According to rev-vdW-DF2, alpha-MoO3 (Pnma) (+1.6% biaxial strain in the (010) plane) has a strain energy E_s of 1.363 meV atom⁻¹ and a direction-averaged in-plane stress σ_ip (positive for tension) of 1.420 GPa.
According to HSE06+D3, C10H15N3O8 (P1) (at 4 GPa) has a lattice parameter a of 4.878 angstrom, a lattice parameter b of 7.641 angstrom, a lattice constant c of 7.825 angstrom, a D_calc of 1.899 g/cc, a nearest-neighbor distance averaged over all atoms of 1.102 angstrom and a shortest N nearest-neighbour distance of 1.024 angstrom.
At the GGA-PBEsol level, Cd3Mg2Se4Te (Imm2, no. 44) shows a lowest Γ-point phonon frequency excluding acoustic modes (imaginary reported as negative) of 33.25 1/cm.
According to r²SCAN, MnGeF6 (P-1, no. 2) has a K_0 of 24 GPa.
According to GGA-PBEsol, PtMoO4 (P-1, no. 2) has an E_form of -1.29 eV/atom.
According to LDA, RaCrS2 (P4/nmm, no. 129) (FM ordering) (remark: doubtful: it includes the strain energy of another functional's geometry) has an E_form of -1.20 eV/atom.
According to GLLB-SC, calcite-type InBO3 (R-3c, no. 167) (+1% [1-100] uniaxial strain) has a CBM effective mass of 0.46 m0.
At the GGA-PBEsol level, RhCoZnAl (F-43m, no. 216) shows a lowest Γ-point phonon frequency excluding acoustic modes (imaginary reported as negative) of 209.5 1/cm.